Compound; Space group; Functional; Result; lab value
C4H5O4NS; P-1; r2SCAN+rVV10; "hole eff. mass (4° from [10−1]) 3.6 m₀; hole eff. mass (2° from [1−11]) 7.8 m₀; hole eff. mass (12° from [110]) 13 m₀"; -
rhombohedral copper zirconium sulfide Cu₄Zr₇S₁₆; R3m; r²SCAN; "m_h (∥ ab) 1.1 m₀; m_h* along c 0.97 m₀"; -
monoclinic C₆H₅N₂O₆Rb; P2₁/c; r2SCAN+rVV10; "hole effective mass m_h* at 2° from [001] 14 m₀; hole effective mass along [010] 48 m₀"; -
C2H9N5O7; P-1; r2SCAN+rVV10; "hole eff. mass (35° from [111]) 1.7 m₀; hole eff. mass (24° from [1−1−1]) 2.1 m₀; hole eff. mass (21° from [01−1]) 27 m₀"; -
rhombohedral zinc indium selenide Zn₃In₂Se₆; R3; r2SCAN+rVV10; "m_h (∥ ab) 2.1 m₀; m_h* along c 0.37 m₀"; -
orthorhombic AlSnO(BO₃); Pnma; r²SCAN; "m_h* along c 0.84 m₀; hole effective mass along [010] 1.3 m₀; hole effective mass along [100] 2.1 m₀"; -
orthorhombic gold gallium sulfide AuGaS₂; Fdd2; r²SCAN; "m_h* along c 1.1 m₀; hole effective mass along [010] 1.4 m₀; hole effective mass along [100] 1.5 m₀"; -
trigonal CeAs₂O₆F₂; P-3m1; r2SCAN+rVV10; "m_h (∥ ab) 2.4 m₀; m_h* along c 4.9 m₀"; -
tetragonal BaSrCa₂Sb₂O; I4mm; r2SCAN+rVV10; "m_h (∥ ab) 0.22 m₀; m_h* along c 5.7 m₀"; -
tetragonal lithium silver vanadium sulfide Li₂AgVS₄; P-42m; r2SCAN+rVV10; "m_h (∥ ab) 1.8 m₀; m_h* along c 1.1 m₀"; -
tetragonal potassium cerium titanium oxide KCeTiO₄; P4/nmm; r2SCAN+U; m_h (∥ ab) 3.7 m₀; -
tetragonal magnesium iron tin oxide Mg₃₀FeSnO₃₂; P4/mmm; r2SCAN+U; "m_h (∥ ab) 48 m₀; m_h* along c 1.0 m₀"; -
monoclinic thallium gallium chloride TlGa₃Cl₈; C2/m; r2SCAN+rVV10; "hole effective mass m_h* at 15° from [001] 2.8 m₀; hole effective mass along [010] 4.8 m₀; hole effective mass at 15° from the normal to the bc plane 7.2 m₀"; -
Li6CaCeO6; P-31c; r²SCAN; "m_h (∥ ab) 7.0 m₀; m_h* along c 7.2 m₀"; -
Na2CeNp2S6; C2/m; r2SCAN+rVV10; "hole effective mass along [010] 4.8 m₀; hole mass 2° off the a-axis 4.9 m₀; hole effective mass at 2° from the normal to the ab plane 31 m₀"; -
trigonal Ta₃SBr₄Cl₃; P3m1; r2SCAN+rVV10; "m_h (∥ ab) 7.0 m₀; m_h* along c 11 m₀"; -
tetragonal Tl₂ReBr₂Cl₄; I4/mmm; r2SCAN+rVV10; m_h (∥ ab) 1.7 m₀; -
Na2PdTeO6; P-31c; r²SCAN; "m_h (∥ ab) 4.3 m₀; m_h* along c 12 m₀"; -
LiScGeO4; Pnma; r²SCAN; "hole effective mass along [010] 1.1 m₀; m_h* along c 8.2 m₀; hole effective mass along [100] 11 m₀"; -
triclinic CoV₅(PO₄)₆; P1; r2SCAN+U; hole effective mass at 4° from the b axis 8.8 m₀; -
AcHBr2; P63/mmc; r2SCAN+rVV10; "m_h (∥ ab) 4.0 m₀; m_h* along c 3.6 m₀"; -
33R-silicon carbide; -; r²SCAN; "m_h (∥ ab) 1.2 m₀; m_h* along c 2.1 m₀"; SiC (6H, P63mc): hole mass 0.66 m_e (in the basal plane), hole mass 1.85 m_e (along c)
Hf2N2Te; Immm; r²SCAN; "hole effective mass along [010] 0.33 m₀; hole effective mass along [100] 0.89 m₀; m_h* along c 20 m₀"; -
ZrHSI; R3m; r2SCAN+rVV10; "m_h (∥ ab) 1.0 m₀; m_h* along c 1.6 m₀"; -